DFT results

compound, symmetry, case, theory, remark, lattice thermal conductivity within one 100 nm grain (a) [W/(m K)], lattice thermal conductivity within one 100 nm grain (b) [W/(m K)], lattice thermal conductivity within one 100 nm grain (c) [W/(m K)]
1T-PtS2, P-3m1, at 600 K, r2SCAN+rVV10, -, 30, 30, 1.2
orthorhombic Sr3Al2P4, Pnnm, temp. 300 K, r2SCAN+rVV10, -, 1.9, 1.9, 4.6
Sr2BiGaSe5, Cmc21, at 300 K, r2SCAN+rVV10, -, 1.9, 0.55, 0.72
Sr-hardystonite (strontium zinc silicate), -, temp. 600 K, r2SCAN, -, 1.4, 1.4, 1.1
orthorhombic BiScO4, Cmmm, temp. 300 K, r2SCAN, -, 10, 8.9, 20
Mn3TiS6, R3, at 600 K, r2SCAN, "metallic, and in good metals electrons carry most of the heat; the lattice part leaves out scattering by electrons, so may be too high", 1.4, 1.4, 1.7
orthorhombic KBaMnO4, Pnma, temp. 300 K, r2SCAN+U, -, 0.73, 0.72, 0.66
orthorhombic Ca2MnWN4, Pmn2_1, temp. 600 K, r2SCAN, -, 3.7, 2.4, 3.8
trigonal K2LiCoH6, P-3m1, temp. 300 K, r2SCAN, -, 4.1, 4.1, 8.6
orthorhombic BaY2MgO5, Immm, temp. 300 K, r2SCAN, -, 4.0, 3.2, 2.5
CdCl2-type cadmium bromide, -, temp. 300 K, r2SCAN+rVV10, -, 1.9, 1.9, 0.49
Ge2S3, Pnma, at 300 K, r2SCAN+rVV10, -, 0.77, 6.4, 0.60
MgTiO3, P-1, at 600 K, r2SCAN, -, 6.2, 5.3, 3.3
trigonal Sr2CaS3, P-3m1, temp. 600 K, r2SCAN+rVV10, -, 3.1, 3.1, 2.3
monoclinic Cu3TaTeSe2S, Cm, temp. 600 K, r2SCAN, -, 1.4, 1.4, 1.4
orthorhombic Mg2GeS4, Pnma, temp. 300 K, r2SCAN, -, 2.0, 2.9, 3.6
triclinic LaBN2, P-1, temp. 300 K, r2SCAN, -, 2.5, 2.3, 3.0
hexagonal Mg2ZnBN3, P6_3/mmc, temp. 600 K, r2SCAN, -, 13, 13, 5.1
monoclinic PtGeSeS2, C2/m, temp. 300 K, r2SCAN+rVV10, -, 1.1, 24, 0.91
tetragonal Cu2CdSiS4, I-42m, temp. 300 K, r2SCAN, -, 2.2, 2.2, 1.6
monoclinic CoAl4B2O10, P2_1/c, temp. 300 K, r2SCAN+U, -, 7.0, 9.1, 7.0
rhombohedral Ba2TeSe, R-3m, temp. 300 K, r2SCAN+rVV10, -, 4.0, 4.0, 4.3
trigonal BaRuSbO6, P312, temp. 300 K, r2SCAN, -, 6.0, 6.0, 2.4
monoclinic ZrSi2O6, C2/c, temp. 300 K, r2SCAN, -, 4.9, 4.9, 9.0
orthorhombic La3AlO6, Cmc2_1, temp. 300 K, r2SCAN, -, 2.0, 1.7, 2.8
monoclinic EuCdB5O10, P2_1/c, temp. 600 K, r2SCAN, -, 1.8, 1.8, 1.4
tetragonal SnSi2As4, P-42m, temp. 300 K, r2SCAN, -, 7.5, 7.5, 4.3
triclinic C22H12MnO8, P-1, temp. 300 K, r2SCAN+rVV10, -, 1.5, 2.1, 1.9
monoclinic Sn3(P2O7)2, P2_1/c, temp. 600 K, r2SCAN, -, 0.86, 0.79, 0.88
Ga2AlTe3, C2/m, at 300 K, r2SCAN+rVV10, -, 1.0, 6.0, 1.4
rhombohedral ScCrS3, R-3, temp. 600 K, r2SCAN, -, 3.1, 3.1, 3.8
orthorhombic MgZn2S3, Imm2, temp. 300 K, r2SCAN, -, 8.2, 5.7, 5.9